Compound, Symmetry, Case, measured, Theory, Remark, Result
chalcopyrite zinc tin phosphide, I-42d, -, band gap = 1.66 eV, HSE, -, calculated largest gap near EF 1.683 eV; calculated E_gap (HOMO-LUMO) 1.683 eV
HgCd4Mg2Se7, R3m, "P_{Se} (site 3 of 7), on 1 of 28 sublattice sites", -, r2SCAN+D4, "doubtful: the moment doesn't fit the electron count, so bands are partly filled on this k-mesh", calculated largest gap near EF 0.663 eV; calculated E_gap (HOMO-LUMO) 0.000 eV
Al2Te3, I41md, "Si substituting for Al, 1 in 12", undoped Al2Te3 (phase not stated): band gap = 2.5 eV, DFT-LDA, doubtful, calculated largest gap near EF 0.716 eV
Ba2FeNbO6, Fm-3m, "S substituting for O, 1 in 24", -, CAM-B3LYP, not the ground state, calculated largest gap near EF 5.218 eV; calculated E_gap (HOMO-LUMO) 5.218 eV; total spin magnetic moment of the cell 20 Bohr magnetons; maximum local spin moment 4.126 Bohr magnetons
Mg2SiO4 (magnesium orthosilicate), Cmc2_1, "Ga_{Mg} (6-fold site), on 1 of 12 sublattice sites", "undoped Mg2SiO4 (forsterite, Pnma): band gap = 8.8 eV (298 K, approximate value)", GGA-PBEsol, "doubtful: the moment doesn't fit the electron count, so bands are partly filled on this k-mesh", calculated largest gap near EF 3.218 eV; calculated E_gap (HOMO-LUMO) 0.000 eV
MgZrF6, Fm-3m, -, -, mBEEF, -, calculated largest gap near EF 7.539 eV; calculated E_gap (HOMO-LUMO) 7.539 eV
CoTiSr4O8, Cmmm, "neutral V_{O} (next to 1 Co), calculated in a cell of 28 atoms", -, ωB97X, "doubtful: the run may have ended in a false, metastable or unconverged electronic or spin state", calculated largest gap near EF 7.405 eV; calculated E_gap (HOMO-LUMO) 7.405 eV; total spin magnetic moment of the cell 2 Bohr magnetons; maximum local spin moment 1.673 Bohr magnetons
MgCd2HgSe4, I-42m, -, -, HSE, -, calculated largest gap near EF 1.647 eV; calculated E_gap (HOMO-LUMO) 1.647 eV